Simulation summary

Crystal & Symmetry & System & Theory & Remark & Result \\
\hline
La,Ce-codoped polar orthorhombic (Pca2_1) ZrO$_2$ with La on 6.25% and Ce on 3.12% of the cation sites and compensating vacancies on 1.56% of the O sites & - & stress-free, one quasi-random Zr29La2CeO63 cell, uniform polarization reversal with oxygen crossing the cation planes, through Pbcm & r²SCAN+rVV10 & this method missed its lab check; real films switch at far lower fields & E$_c$,int from the path's maximum slope, forward direction 13.4 MV/cm; homogeneous-switching coercive field from the path's steepest slope, backward 13.7 MV/cm \\
amorphous Si3N4 with 4.3 NH2 and 4.3 NH per nm² & - & band of the rock of NH2 bonded to Si (the higher in wavenumber of 2 such; one mode per cell), 1.2 nm² cell & rev-vdW-DF2 & such values missed their lab check in r2SCAN+rVV10; one small patch, and a learned potential made the glass & harmonic vibrational wavenumber ν̃ 925 cm^-1 \\
bare W(110) surface & - & HfCl4 adsorbed on a full inhibitor layer of isopropanol (bound by iPrOH → C3H7O* + ½ H2; 4.0 per nm²), 1.48 nm² cell, gas at 10 Pa & transition-state theory on rev-vdW-DF2//r²SCAN+rVV10 & not checked against measurements; it binds more strongly between the inhibitors; rates may be too high at low temperature; with estimated vibrations & log₁₀ of the equilibrium fractional surface coverage of the undissociated molecule at 250 °C, reactions excluded -10.3 \\
overlayer of CH$_3$O species on the ScSi(010) slab terminated by both Sc and Si atoms (bulk axes c < a < b) & - & 1.16 nm² cell & r²SCAN+rVV10//rev-vdW-DF2 & not checked against measurements & adlayer formation energy per adsorbate at 0.9 nm⁻², from CH$_4$(g), H$_2$O(g) and H$_2$(g) -0.64 eV; adlayer formation energy per adsorbate at 2.6 nm⁻², from CH$_4$(g), H$_2$O(g) and H$_2$(g) -0.65 eV \\
CH$_2$NCH$_2$(ads) → CH$_2$NCH(ads) + H(ads) on NiSi(111) with mixed Ni/Si termination & - & - & r²SCAN+rVV10//rev-vdW-DF2 & the same calculation in rev-vdW-DF2 missed its lab check & activation energy from the adsorbed reactant 1.27 eV \\
RhCl(PF3)2 + H2 → RhH2Cl(PF3)2 (gas phase, oxidative addition) & - & - & PW6B95-D3(BJ)//ωB97X-D3(BJ) & the same calculation in ωB97M-V missed its lab check on transition metals' reaction enthalpies & ΔH$_{rxn}$ at 298 K -24.8 kJ mol⁻¹ \\
α-cristobalite SiO$_2$(101) with a single-silanol density of 4.9 nm⁻² & - & band of the O-H stretch of OH bonded to Si (one mode per cell) at the reacting site after the step O-H* + Hf(OMe)4 → O-Hf(OMe)3* + MeOH, 1.6 nm² cell & DFT (PBEsol) & not checked against measurements; the product may have lower forms; rough, from few k-points & IR intensity per cell summed over both in-plane directions 150 km/mol \\
bixbyite indium sesquioxide & - & (Va$_{\mathrm{O}}$ + H$_{\mathrm{i}}$) complex, charge +1, C1 symmetry, local vibrational mode: the 3rd highest of 3 & PBEsol at r²SCAN's lattice & the H fills the vacancy; may lie within the host's longitudinal optical band & ω$_{harm}$ 627 cm^-1 \\
reaction H$_2$O + SiH$_2$(OH)(AsH$_2$) → SiH$_2$(OH)$_2$ + AsH$_3$ in aqueous solution & - & undissociated molecules at 1 mol/L in pure water, no explicit solvent & PBE0-D3(BJ)/SMD//B3LYP-D4 & checked against only a few measurements & ΔG at 25 °C -67.6 kJ mol⁻¹ \\
the reaction cyclo[CH(CH2CH3)CH2CH2CH2CH2]* → cyclo[C(CH2CH3)CH2CH2CH2CH2]* + H* on Ru(0001) & - & - & harmonic transition-state theory on RPBE//rev-vdW-DF2 & - & log10 k$_b$ (s⁻¹ per site, unit coverages) at 300 °C 7.1; log10 of the reactive sticking coefficient at 300 °C -19.3 \\
SiH$_2$F$_2$* → SiH$_2$F* + F* on the Si-terminated NbSi$_2$(10$\bar{1}$2) surface & - & - & harmonic transition-state theory on optB88-vdW//rev-vdW-DF2 & the same calculation in rev-vdW-DF2 missed its lab check on barriers & log₁₀ of the forward rate constant k$_f$ (s⁻¹) at 200 °C 6.4; log₁₀ of the forward rate constant k$_f$ (s⁻¹) at 300 °C 7.5; log₁₀ of the forward rate constant k$_f$ (s⁻¹) at 400 °C 8.3; log10 k$_b$ (s⁻¹ per site, unit coverages) at 300 °C 7.0; log10 of the reactive sticking coefficient at 300 °C -3.4 \\
electron-impact dissociative attachment of VCl$_3$I gas forming VCl$_2$I and Cl⁻ & - & - & CCSD(T)//ωB97X-D3(BJ) & not checked against measurements; some of this molecule's thresholds have a large triples correction & thermodynamic energy threshold E$_{thr}$ at 0 K -0.24 eV \\
bare Mo(110) surface & - & bis(ethylcyclopentadienyl)ruthenium adsorbed on a full inhibitor layer of pyridine (bound by pyridine → C5H4N* + ½ H2; 4.6 per nm²), 1.54 nm² cell, gas at 10 Pa & transition-state theory on r²SCAN+rVV10 & not checked against measurements; with estimated vibrations & log₁₀ of the equilibrium fractional surface coverage of the undissociated molecule at 250 °C, reactions excluded -7.7 \\
gaseous GaMe2(CH2SiMe3) & - & name: dimethyl(trimethylsilylmethyl)gallium & binary-encounter-Bethe (BEB) theory on Hartree-Fock orbitals with an ωB97M-V threshold & not checked against measurements & maximum total electron-impact ionization cross section 23.5 Å²; E(σ$_{max}$) for electron-impact ionization 72 eV \\
gas-phase reaction Ta(NtBu)I3 → Ta(NtBu)I2 + I & - & - & a collision-limit estimate on r²SCAN-D4//PBE0-D3(BJ) & not checked against measurements & log10 k$_∞$ (s⁻¹), upper bound, 200 °C -18.4; log10 k$_∞$ (s⁻¹), upper bound, 300 °C -12.0; log10 k$_∞$ (s⁻¹), upper bound, 400 °C -7.6 \\
F-covered AlN(0001) (3 F per 4 topmost Al) & - & surface Al atom (bonded to 3 N and F; 1.8 Å below the adsorbate-free surface's top heavy atom) beside intact adsorbed HfCl4, coverage 1.00 per nm² & r²SCAN ΔSCF on r²SCAN+rVV10 geometries & its lab check passed, but had no case like this; the slab has an unscreened polarization field; a bond of the surface opens & final-state contribution to the Al 2p3/2 core-level shift relative to the substrate peak 0.28 eV \\
SF$_4$ adsorbed on Cl-terminated Si(100)-(2×1) with one Cl per dimer atom & - & coverage 0.85 per nm², intact & r²SCAN+rVV10 & not checked against measurements; at best metastable, as a reacted form is lower in r2SCAN+rVV10 & adsorption energy E$_{ads}$ (negative = exothermic) -0.24 eV \\
C on O's site in a stack of monoclinic ZrO2(010) between TiN(001) electrodes & - & 3.1 Å from the electrode's outer plane at interface 1, in the monoclinic ZrO2, at a site bonded to 1 Ti + 2 Zr, 9.2×10¹³ per cm² & DFT (PBEsol) & one site in one model; the defect moves or rebonds away from this site & Bader electron transfer from the defect to the electrode -0.55; q$_B$(C), the net Bader charge -1.69 e \\
bare TiN(100) & - & I atom (bonded to Ti of the surface; one of 2 alike) of intact adsorbed SiH2I2, coverage 0.86 per nm² & PBEsol ΔSCF on r²SCAN+rVV10 geometries & its lab check passed, but had no case like this; partly dissociated, with a bond stretched by over 18% & I 3d5/2 core-level binding energy (CLBE, Fermi-level reference, aligned to one measured peak) 619.38 eV \\
BaTiO$_3$ with the perovskite structure & - & (110) film at -2% biaxial strain, space group Amm2, pseudocubic axes a ≤ b & DFT-LDA & the same calculation in PBEsol on the r2SCAN+rVV10 structure missed its lab check & ε$_∞$,aa 6.29; electronic dielectric constant ε$_∞$ along b 6.29; optical permittivity ε$_∞$ along c 6.60 \\
4H-carborundum & #186 & (P$_{\mathrm{Si}}$ + C$_{\mathrm{i}}$) complex, 4H polytype, charge +1, spin 1, on the hexagonal site of Si, about Cs symmetry, nucleus: C with 4 Si at 1.84 to 1.90 Å, 3.67 Å from the atom with the most spin, mean of 2 alike & r²SCAN on HSE06 geometries & in a test radical the isotropic part was over 25% off the all-electron value & isotropic ¹³C hyperfine coupling constant 14.6 MHz; dipolar part of the ¹³C hyperfine interaction, (A∥ − A$_{iso}$)/2 1.73 MHz \\
CH$_3$CH* dissociation into CH$_3$* and CH* on Ir(211) & - & - & r²SCAN+rVV10//rev-vdW-DF2 & the same calculation in rev-vdW-DF2 missed its lab check & activation energy from the adsorbed reactant 0.94 eV \\
In-Ga-Zn oxide (amorphous, 1:3:2 metal atomic ratio) & - & O atom (bonded to 2 Ga and 1 Zn; 3.67 Å from the defect) at an O vacancy holding one H (charge -1; as H on metal; the missing O was bonded to 1 In, 1 Ga and 2 Zn; nearest metals Zn at 1.4 Å, Ga at 1.6 Å, Zn at 2.3 Å, In at 2.4 Å and Ga at 3.4 Å) & r2SCAN meta-GGA & not checked against measurements; a learned potential made the glass; it may ionize in a larger cell; metals trap two of the electrons, and in HSE06 such forms are almost never as stable as charge +1; without the cell's charged background, about 0.2 eV higher per unit of positive charge; with the core hole its sign may differ & initial-state O 1s core-level shift (CLS) from the mean O binding energy in the defect-free film -0.01 eV; ΔE$_B$(O 1s, initial state) with respect to the same site in the defect-free cell -0.23 eV \\
disilicon dinitride oxide & #36 & Va$_{\mathrm{Si}}$ center, net spin 0 μB at charge -2 and 1 μB at charge -3, in a metastable form at charge -3 & DD-r²SCAN + one-dimensional multiphonon theory with HSE06 coupling & a lower electronic state was found; the carrier changes its orbital on the way; one vibration describes it poorly; from an extrapolated curve; the repulsion is overstated; depends on where the coupling is taken; such values missed their lab check badly, and real capture can be far faster & direct NMP electron capture cross section, 300 K, charge state -2 1.6e-22 cm² \\
gas-phase ion-pair formation e⁻ + BH(OtBu) → BH⁻ + OtBu⁺ (rearranged) + e⁻ & - & - & CCSD(T)//ωB97X-D3(BJ) & not checked against measurements & thermodynamic energy threshold E$_{thr}$ at 0 K 10.89 eV \\
In-Ga-Zn oxide (amorphous, 4:2:3 metal atomic ratio) & - & O atom (bonded to 1 Ga and 2 Zn; 3.81 Å from the defect) at an O vacancy (charge +2; the missing O was bonded to 1 Ga and 2 Zn; nearest metals Zn at 2.0 Å, Ga at 2.1 Å, Zn at 2.3 Å, In at 3.5 Å and Ga at 3.6 Å) & LAK on r²SCAN geometries & such values missed their lab check; a learned potential made the glass; the sign means little, as η is near 1 & C_Q (e²qQ/h) of ¹⁷O 2.65 MHz \\
reaction RhCl2Br(g) + e⁻ → RhCl2⁺(g) + Br⁻(g) + e⁻ & - & - & ωB97M-V//ωB97X-D3(BJ) & not checked against measurements; a ground state's spin is unsure & thermodynamic energy threshold E$_{thr}$ at 0 K 8.53 eV \\
HfO$_2$ (Pca2₁) doped with Te at 6.25% of the cation sublattice & - & stress-free, one quasi-random Hf30Te2O64 cell, uniform polarization reversal with the polar and spacer layers swapping roles & DFT (PBEsol) & not checked against measurements & ferroelectric switching barrier 84.0 meV per formula unit; end-point energy difference of the switching path (final minus initial) at fixed dopant arrangement 0.0 meV per formula unit; P$_s$ along c (ΔP/2) 50.1 μC cm⁻² \\
the gas-phase reaction Pb(OMe)4 → PbH(OMe)3 + HCHO & - & - & ωB97M(2)//PBE0-D3(BJ) & not checked against measurements & ΔH^‡(298 K), single step 191.6 kJ mol⁻¹ \\
isolated Zn atom on a suspended pristine 1T-TiS$_2$ monolayer & - & where it lands & r²SCAN+rVV10 & this method missed its lab check & distance from the sheet's mid-plane 2.29 angstrom \\
gas-phase dissociation Si(NMe2)(OMe)2⁺ → Si(NMe2)(OMe)⁺ + OCH3 & - & - & ωB97M-V//ωB97X-D3(BJ) & not checked against measurements & ΔE of dissociation at 0 K 5.17 eV \\
HCl adsorbate on the clean (110) surface of tantalum & - & coverage 0.81 per nm², reacted: split into Cl (on Ta) and H (on Ta), 1 Cl-H bond opened & rev-vdW-DF2 & the same calculation in r2SCAN+rVV10 missed its lab check; other products may be lower & E$_{ads}$ for reactive adsorption from the gas phase (negative if exothermic) -3.48 eV \\